HSE06 on r2SCAN geometries (VASP) gives Mg substituting for Al at an intrinsic stacking fault (ISF) on (111) in aluminium nitride (F-43m, no. 216) (defect charge of -1) (remark: not checked against measurements; uncertain by about 0.02 eV from the potential step across the fault) a dopant segregation energy at the site closest to the fault plane, taken from the side of the polar fault with the lower dopant energy, negative values meaning segregation is favored of 0.257 eV and a minimum segregation energy over sites near the planar fault, for the side of the polar fault on which the defect has the lower energy, negative if bound to the fault of -0.022 eV. ωB97M-V//ωB97X-D3(BJ) predicts that the Ta(CH3O)3F2···CH3OH precursor complex on the gas-phase protolysis pathway to Ta(CH3O)4F + HF (singlet spin state) (remark: not checked against measurements) has a ΔH(298 K) relative to separated reactants of -76.6 kJ mol⁻¹. HSE06 on r2SCAN geometries gives an O atom (bonded to 2 In and 1 Ga; to 1 In and 2 Ga without the defect; 3.84 Å from the defect) at interstitial H (charge -1; as H on metal; nearest metals In at 1.7 Å, Ga at 2.3 Å, Ga at 2.7 Å, Ga at 2.9 Å and Ga at 3.0 Å) in amorphous ternary oxide containing indium and gallium in a mole ratio of 1 to 5 (remark: such values missed their lab check; a learned potential made the glass; usually not the lowest form at this charge; includes a lasting rearrangement of the glass) a ¹⁷O quadrupolar coupling constant C_Q of 4.26 MHz. HSE06 predicts that S on O's site next to Sn on Si's site in α-quartz SiO2 (P3221) (in its lowest form at each charge) (remark: the supercell may bias an open shell's anisotropy; not checked against measurements) has a lowest principal value of the force dipole tensor at defect charge q = -1, Fermi level at the top of the valence band (positive when it dilates the crystal) of 5.9 eV, a second-largest principal value of the elastic dipole tensor Pij at q = -1 with the Fermi level at the valence band edge (positive sign for expansion) of 11.0 eV and a highest principal component of the elastic dipole tensor, P_max (charge state -1, Fermi level at the valence band maximum, positive for expansion of the host) of 13.9 eV. r2SCAN+rVV10 gives Ruddlesden-Popper Sr4Ti3O10 with 2 La_Sr + 2 Sc_Ti in a supercell of 2 formula units (lowest-energy configuration located, stress-free cell, space-group symmetry P1, ideal RP axes chosen with a ≤ b) (remark: not checked against measurements; the Ruddlesden-Popper cell can't hold tilts that may lower it; includes local shifts around the defects) an average Ti polar off-centering along a of 0.010 Å, a site-averaged Ti polar displacement δb of 0.012 Å and an average c-axis polar displacement of titanium atoms of 0.026 Å. HSE06 gives interstitial H near the Al2O3/Al0.25Ga0.75N(0001) interface (a-Al2O3/Al0.25Ga0.75N(0001) (Ga face) interface 1, 5.1 Å into the a-Al2O3, 1 O bonded at q = +1, 2 Al bonded at q = -1) (remark: one site in one model; its depth differs with its charge; this method missed its lab check) a +1/-1 trap level above the Al0.25Ga0.75N valence band edge of 3.22 eV, a CTL (+1/-1) depth below the Al0.25Ga0.75N CBM of 0.49 eV, a trap energy ET − EV for the +1/-1 transition, with respect to the a-Al2O3 valence band of 3.85 eV and a (+1/-1) charge transition level below the CBM of amorphous Al2O3 of 1.59 eV. binary-encounter-Bethe (BEB) theory on G0W0 levels//ωB97X-D3(BJ) predicts that gaseous YCl3(C2H4) (name: trichloro(ethylene)yttrium) (remark: not checked against measurements) has an electron-impact total ionization cross section (TICS) at 100 eV of 19.0 Å², an electron-impact total ionization cross section (TICS) at 200 eV of 14.7 Å², an electron-impact total ionization cross section (TICS) at 500 eV of 8.44 Å² and an electron-impact total ionization cross section (TICS) at 1000 eV of 5.07 Å². RPBE//rev-vdW-DF2 gives atomic H coadsorbed with 3.6 preadsorbed PF3 per nm² on Mo(110) (supercell area of 1.12 nm²) (remark: the same calculation in rev-vdW-DF2 missed its lab check on clean surfaces) a reaction energy of formation from gaseous H2 of -0.56 eV and an adsorption energy penalty vs. the clean surface (positive = weaker binding) of 0.02 eV.